Calculated properties

According to DFT (r2SCAN), InRh$_{2}$YGe [P4/nmm] has a formation energy of -0.84 eV/atom.
At the DFT (r2SCAN) level, MoSrO$_{4}$ [I4$_{1}$/amd] shows a mean electron effective mass of 1.22 m_e.